Calculated properties

compound & space group & system & theory & remark & result \\
\hline
F6InTa & P2/c & - & DFT-r2SCAN & - & surface area fraction of the dominant form on the equilibrium crystal shape 31 %; degree of flatness of the equilibrium particle shape 1.01; particle elongation (Gibbs–Wulff construction) 1.13; ΔEf (5 nm particle) -3.122 eV/atom \\
As6CsGe4NiTe18 & P-3m1 & - & r²SCAN+rVV10 & - & surface area fraction of the dominant form on the equilibrium crystal shape 43 %; degree of flatness of the equilibrium particle shape 3.05; particle elongation (Gibbs–Wulff construction) 1 \\
O9RbTaY4 & P2_1/m & - & r²SCAN+rVV10 & - & surface area fraction of the dominant form on the equilibrium crystal shape 50 %; degree of flatness of the equilibrium particle shape 1.54 \\
Hf6NZr3 & Cmc2_1 & - & DFT-r2SCAN & 37% if the elements aren't told apart & surface area fraction of the dominant form on the equilibrium crystal shape 25 % \\
Ti2Nb3S2 & I4/mmm & - & DFT-r2SCAN & - & surface area fraction of the dominant form on the equilibrium crystal shape 88 %; degree of flatness of the equilibrium particle shape 14.37; particle elongation (Gibbs–Wulff construction) 1; ECS sphericity 0.37 \\
FeNi3 & C2/m & - & DFT-r2SCAN & 67% if the elements aren't told apart & surface area fraction of the dominant form on the equilibrium crystal shape 32 % \\
Co2Pt9 & C2/m & - & DFT-r2SCAN & 76% if the elements aren't told apart & surface area fraction of the dominant form on the equilibrium crystal shape 39 % \\
AgCsNaSb & P-3m1 & - & r²SCAN+rVV10 & - & surface area fraction of the dominant form on the equilibrium crystal shape 68 %; degree of flatness of the equilibrium particle shape 4.33; particle elongation (Gibbs–Wulff construction) 1; ΔEf (5 nm particle) -0.325 eV/atom \\
KN12Si6W3 & P-62m & - & DFT-r2SCAN & - & surface area fraction of the dominant form on the equilibrium crystal shape 89 %; degree of flatness of the equilibrium particle shape 15.57; particle elongation (Gibbs–Wulff construction) 1; ECS sphericity 0.35 \\
BiRbTi2W5 & P4/nmm & - & r²SCAN+rVV10 & - & surface area fraction of the dominant form on the equilibrium crystal shape 90 %; degree of flatness of the equilibrium particle shape 17.75; particle elongation (Gibbs–Wulff construction) 1; ECS sphericity 0.32 \\
Bi7InS12 & Pm & - & r²SCAN+rVV10 & - & surface area fraction of the dominant form on the equilibrium crystal shape 38 %; particle elongation (Gibbs–Wulff construction) 1.08 \\
Hg15Se2 & P-3m1 & - & r²SCAN+rVV10 & with most of the surface rearranged & surface area fraction of the dominant form on the equilibrium crystal shape 40 %; degree of flatness of the equilibrium particle shape 1; particle elongation (Gibbs–Wulff construction) 1.2; ECS sphericity 0.94; ΔEf (5 nm particle) 0.080 eV/atom \\
BO3TlZn & P-1 & - & DFT-r2SCAN & - & surface area fraction of the dominant form on the equilibrium crystal shape 87 %; particle elongation (Gibbs–Wulff construction) 1.49 \\
LaPrHo2Sb2Se2 & I4/mmm & face: (0 0 1) & DFT-r2SCAN & 100% if the elements aren't told apart & surface area fraction of the dominant form on the equilibrium crystal shape 65 % \\
Br19Cs18 & P2/m & - & r²SCAN+rVV10 & - & surface area fraction of the dominant form on the equilibrium crystal shape 66 %; particle elongation (Gibbs–Wulff construction) 1.23; ECS sphericity 0.67; ΔEf (5 nm particle) -1.919 eV/atom \\
Cr3SbO6 & P2/c & - & r²SCAN+U & - & surface area fraction of the dominant form on the equilibrium crystal shape 61 % \\
Ge2SbTeZr2 & P4/nmm & - & DFT-r2SCAN & - & surface area fraction of the dominant form on the equilibrium crystal shape 88 %; degree of flatness of the equilibrium particle shape 13.50; particle elongation (Gibbs–Wulff construction) 1; ECS sphericity 0.38 \\
Hf2N5NbRbZr & R3m & - & DFT-r2SCAN & - & surface area fraction of the dominant form on the equilibrium crystal shape 60 %; particle elongation (Gibbs–Wulff construction) 1; ECS sphericity 0.66; ΔEf (5 nm particle) -1.433 eV/atom \\
Li2NaO12Si4V & P-1 & - & DFT-r2SCAN & - & surface area fraction of the dominant form on the equilibrium crystal shape 81 % \\
barium pyroborate (Ba2B2O5) & P-1 & - & DFT-r2SCAN & - & surface area fraction of the dominant form on the equilibrium crystal shape 33 %; degree of flatness of the equilibrium particle shape 1.46 \\
Nb12O33TaTl & Pmmm & - & DFT-r2SCAN & - & surface area fraction of the dominant form on the equilibrium crystal shape 81 %; degree of flatness of the equilibrium particle shape 8.04 \\
Ba6CsO18Ru2Ti3 & P-3m1 & face: (0 0 1) & r²SCAN+rVV10 & - & surface area fraction of the dominant form on the equilibrium crystal shape 52 %; particle elongation (Gibbs–Wulff construction) 1; area fraction of {0001} facets in the Wulff shape 52 % \\
Li2Ni6O7 & R-3m & - & r²SCAN+U+rVV10 & - & surface area fraction of the dominant form on the equilibrium crystal shape 56 %; particle elongation (Gibbs–Wulff construction) 1 \\
CrGa3O6 & Amm2 & - & r²SCAN+U & with most of the surface rearranged & surface area fraction of the dominant form on the equilibrium crystal shape 54 %; particle elongation (Gibbs–Wulff construction) 1 \\